| compound | symmetry | system | theory | result | observed |
|---|---|---|---|---|---|
| Hf$_3$Sn$_3$N$_8$ | R$\bar{3}$m, no. 166 | biaxially strained by +2% in the (11$\bar{2}$0) plane | PBEsol | cell parameter a 6.471 Å; c-axis lattice parameter 15.88 Å; calculated density 8.824 g/cc; average nearest-neighbor distance ⟨d$_{NN}$⟩ 2.135 Å; d$_{min}$(Hf–first shell) 2.183 Å; distance from hafnium to the furthest atom in its first coordination sphere 2.203 Å | - |
| ordered Mg$_{0.5}$Cd$_{0.25}$Zn$_{0.25}$O | P4/mmm, no. 123 | biaxially strained by +2% in the (110) plane | PBEsol | cell parameter a 4.416 Å; c-axis lattice parameter 4.490 Å; calculated density 5.511 g/cc; average nearest-neighbor distance ⟨d$_{NN}$⟩ 2.208 Å; d$_{min}$(Mg–first shell) 2.208 Å; distance from magnesium to the furthest atom in its first coordination sphere 2.245 Å | - |
| LiAg$_3$ | I4/mmm, no. 139 | biaxially strained by +0.5% in the (001) plane | PBEsol | cell parameter a 4.013 Å; c-axis lattice parameter 7.998 Å; calculated density 8.524 g/cc; average nearest-neighbor distance ⟨d$_{NN}$⟩ 2.833 Å; d$_{min}$(Ag–first shell) 2.833 Å; distance from silver to the furthest atom in its first coordination sphere 2.837 Å | - |
| Bi$_4$PO$_4$Cl | C2/m, no. 12 | - | PBE | cell parameter a 12.61 Å; b lattice parameter 3.885 Å; c-axis lattice parameter 8.144 Å; calculated density 8.219 g/cc; average nearest-neighbor distance ⟨d$_{NN}$⟩ 2.403 Å; interaxial angle β in the conventional cell 101.9 deg | - |
| zinc germanium dinitride | R3m, no. 160 | +2% strain applied along the [0001] axis | PBEsol | cell parameter a 3.171 Å; c-axis lattice parameter 16.07 Å; calculated density 5.909 g/cc; average nearest-neighbor distance ⟨d$_{NN}$⟩ 1.878 Å; d$_{min}$(Zn–first shell) 1.965 Å; distance from zinc to the furthest atom in its first coordination sphere 2.120 Å | - |
| ordered In$_{0.5}$Ga$_{0.5}$Te | R$\bar{3}$m, no. 166 | - | PBE | cell parameter a 4.297 Å; c-axis lattice parameter 21.20 Å; calculated density 6.464 g/cc; average nearest-neighbor distance ⟨d$_{NN}$⟩ 3.025 Å | - |
| PbSnO2 | Cmc21 | - | rVV10 | cell parameter a 4.852 Å; b lattice parameter 5.237 Å; c-axis lattice parameter 11.85 Å; calculated density 7.894 g/cc; average nearest-neighbor distance ⟨d$_{NN}$⟩ 2.194 Å; d$_{min}$(O–first shell) 2.135 Å | - |
| PbFCl | P6$_3$/mmc, no. 194 | +0.5% strain applied along the [0001] axis | PBE | cell parameter a 4.254 Å; c-axis lattice parameter 8.430 Å; calculated density 6.579 g/cc; average nearest-neighbor distance ⟨d$_{NN}$⟩ 2.716 Å; d$_{min}$(Pb–first shell) 2.456 Å; distance from lead to the furthest atom in its first coordination sphere 2.456 Å | unstrained PbFCl (matlockite, P4/nmm): density = 7.16 g/cm³ (calculated from measured cell, X-ray cell) |